[r2SCAN+rVV10] LaF3(0001), reaction La* + F* + SiBr4(g) → LaBr* + SiFBr3(g) at a top La atom (originally bonded to 9 F), 1.33 nm² surface cell (remark: not checked against measurements): ligand-uptake reaction energy = -0.78 eV
[r2SCAN+rVV10] Y-doped ferroelectric HfO2 (Pca21, 6.25% cation substitution, 1.56% of O sites vacant for charge compensation) with dopants filling adjacent (001) cation planes one after another, at zero stress, Hf30Y2O63 supercell without domain walls, tensor axes: 1 long axis, 3 along P (P = 0 in fluorite) (remark: not checked against measurements): elastic stiffness C11 = 394 GPa, elastic stiffness C22 = 400 GPa, elastic stiffness C33 = 389 GPa, elastic stiffness C23 = 131 GPa, elastic stiffness C13 = 118 GPa, elastic stiffness C12 = 156 GPa
[HISS] one added water molecule (whole or as two hydroxyls) in amorphous In-Ga oxide (In:Ga = 1:2), at a site beside a void where it rests at charge 0 as two hydroxyls, with O bonded to In at 2.12 Å, In at 2.17 Å, and O bonded to Ga at 1.93 Å, In at 2.19 Å, Fermi level at the conduction band minimum, against water vapour (remark: a learned potential made the glass; not checked against measurements, and a related check on crystals missed; without dispersion; one site in one model): ΔEf (charge 0) = -0.97 eV
[PBE0-D3(BJ)//ωB97X-D3(BJ)] NCl + O channel of gas-phase ClNO dissociation (remark: not checked against measurements): dissociation energy at 0 K = 5.18 eV
[rev-vdW-DF2] surface reaction Al(N(CH3)2)2(ads) + TiF4(ads) → Al(N(CH3)2)2F(ads) + TiF3(ads) on Al-terminated γ-TiAl(110): Ti-F bond length in the transition state (breaking bond) = 2.50 angstrom, Al-F bond length in the transition state (forming bond) = 2.10 angstrom, absolute value of the transition-state imaginary frequency, frozen slab = 133 cm^-1, net QTAIM charge on the adsorbate in the transition state = -2.76 e, E_ZPE(TS) − E_ZPE(IS) = -0.01 eV
[DFT-HSE06] Y3ReB7 (space group Cmcm, #63), r2SCAN-relaxed structure, a < c < b: average Fermi velocity = 3.36 ×10⁵ m/s
[PBE0-D3(BJ)] gas-phase reaction Al(SiH3)Cl2 → Al(SiH3)Cl + Cl (remark: not checked against measurements): bond dissociation enthalpy at 298 K = 473.6 kJ mol⁻¹, entropy of reaction, ΔS_rxn (T = 298 K, P = 1 bar) = 148 J/(mol K)
[r2SCAN+rVV10] wurtzite-type CoO(0001) surface with a bridging OH coverage of 5.7 nm⁻² (model of the native oxide of Co), reaction Ru(EtCp)2 → C14H17Ru* + H* (by C-H scission; Ru(EtCp)2 = bis(ethylcyclopentadienyl)ruthenium) at a full inhibitor layer of acetic acid (bound by AcOH + OH* → C2H3O2* + H2O; 5.7 per nm²), 1.40 nm² supercell (remark: not checked against measurements): ΔE, separated reactants → adsorbed products = 1.76 eV
[B2GP-PLYP-D3(BJ)//ωB97X-D3(BJ)] Cl-loss channel forming TaCl4(CO)⁻ in DEA to gaseous TaCl5(CO) (remark: not checked against measurements): thermochemical threshold Eth(0 K) = 0.89 eV
[r2SCAN+rVV10] free-standing (110) slab of tetragonal (P42/nmc) HfO2 with 6 cation layers, O exchanged for NH on both surfaces at 2 per 26 Å² each, indexed to lattice parameters 3.6, 3.6 and 5.2 Å (remark: not checked against measurements; it may have no barrier to the lower form; only metastable): ⟨dM–NH⟩ for surface μ_2-NH = 2.12 angstrom, average Bader charge of surface NH bonded to 2 cations = -1.19 e, average bond length d_avg of surface O coordinated to 4 metal atoms = 2.21 angstrom, average Bader charge on surface O atoms bonded to 4 cations = -1.34 e
[PBEsol (partly with r2SCAN force constants) + T-matrix] 4H-SiC (space group P63mc, #186), Ta_Si, 4H phase, silicon k position, net charge +1 on the defect (remark: not checked against measurements; the defect's scattering is probably a little low; a weak resonance can come from the cell's size; from a small supercell, whose images affect the defect strongly): ν_res for phonon scattering = 3.4 THz
[a collision-limit estimate on PBE0-D3(BJ)] the gas-phase reaction AlMe2Br → AlMe2 + Br (remark: not checked against measurements): log10 of the upper-bound first-order rate constant (s⁻¹) in the high-pressure limit at 200 °C = -31.4, log10 of the upper-bound first-order rate constant (s⁻¹) in the high-pressure limit at 300 °C = -23.1, log10 of the upper-bound first-order rate constant (s⁻¹) in the high-pressure limit at 400 °C = -17.3